First-principles data

alpha-quartz silica (P3221, trigonal), As incorporated on the O sublattice by hybrid DFT (HSE06) (remark: the carriers may be the host's own; a charge may not be stable; not checked against measurements) -> highest stable charge 4 e
monoclinic gallium oxide, Co incorporated on the Ga sublattice, in its lowest form at each charge by DD-r²SCAN (remark: the spin is unsure; not checked against measurements) -> relaxation volume (charge 0) -2.8 Å³, slope of the formation energy with tensile biaxial strain in the (001) plane (charge 0) 49 meV/%, slope of the formation energy with tensile strain under uniaxial stress along [100] (charge 0) 10 meV/%
TiN(111) with a mixed O/OH termination (O:OH = 2:1) filling all sites of the next N layer, reacted NH2 (turned into NH3 (with H from the slab, with no bond to the surface)), coverage 1.08 per nm² by r²SCAN on r²SCAN+rVV10 geometries (remark: an idealized termination; other products may be lower) -> work function with the adsorbate 3.24 eV
nickel monoaluminide (Pm-3m, cubic), under a constant hydrostatic pressure of 4 GPa, in tension along [100], other stresses relaxed, stress and strain counted from the hydrostatic state by DFT (r2SCAN) -> lowest phonon frequency (over a small supercell's wavevectors without the translations, negative if imaginary, at 35% tensile strain) 2.55 THz, lowest phonon frequency (over a small supercell's wavevectors without the translations, negative if imaginary, at 37.5% tensile strain) 1.90 THz